optB88-vdW predicts that a (110) slab of HfAgCuIn (F-43m, #216) (6.9 Å film) has a work function of 4.69 eV.
r²SCAN gives S replacing O (SO) (site 4 of 4) in BaH<sub>2</sub>O<sub>7</sub>Br<sub>2</sub> (C2/c, #15) (1 in 14) a substitution energy of 2.06 eV.
r²SCAN+rVV10 gives a neutral native F interstitial (F<sub>i</sub>) in Cs<sub>3</sub>TeO<sub>4</sub>F (P-43m, #215) (36-atom cell, from the pure elements) a formation energy of -1.66 eV.
HSE predicts that NaBaHgBi (F-43m, #216) has a theoretical smallest direct gap of 1.076 eV.